DFT results

Compound & Symmetry & Theory & Mean electron mass [electron masses] \\
\hline
C$_{12}$H$_{10}$Cl$_{2}$HgN$_{2}$O$_{4}$ & P-1 & HSE06+D3 & 4.82 \\